Simulation summary

[hybrid DFT (HSE06)] KZn4P3 in R-3m, O on P's site, site 6c at 0 0 0.27 (remark: further charges may be stable): charge-state transition level (+/-) referenced to the VBM = 1.10 eV, charge-state transition level (+/-) under the CBM = 0.09 eV
[r²SCAN with HSE06 band edges] Cd4OS3 in Pmn21, orthorhombic, missing O atom, optimal growth conditions for forming the defect (remark: further charges may be stable): formation energy in the +2 charge state with the Fermi level at the valence band maximum = -1.25 eV, formation energy in the +1 charge state with the Fermi level at the valence band maximum = 0.06 eV, formation energy in the 0 charge state with the Fermi level at the valence band maximum = 0.50 eV
[DFT (r2SCAN)] Y5Ir3 in P4/ncc, tetragonal, (100) surface plane, Y termination above Ir: workfunction = 3.22 eV
[DFT (r2SCAN)] Pt6Si5 in P21/m, (100) surface, ending in Pt over Si and Pt: workfunction = 4.60 eV
[r²SCAN+rVV10] BaSrIrGe in R3m, rhombohedral: computed Eg (with SOC) = 0.00 eV
[DD-RSH-CAM] Nb3TeI7 in P3m1, trigonal, F dopant on an I site, Wyckoff 3d, x = 0.83, y = 0.17, z = 0.74: charge-state transition level (+/0) referenced to the VBM = 0.35 eV, charge-state transition level (+/0) under the CBM = 0.99 eV
[hybrid DFT (HSE06)] SrAs2O6 in P63/mcm, hexagonal, (10-11) surface plane, O termination above O and As, from the bulk band edges: ionization potential = 9.03 eV
[r²SCAN with HSE06 band edges] TiSiO4 in F-43m, cubic, Al dopant on a Ti site (remark: further charges may be stable): unpaired-spin count for q = 0 = 1, unpaired-spin count for q = -1 = 0.00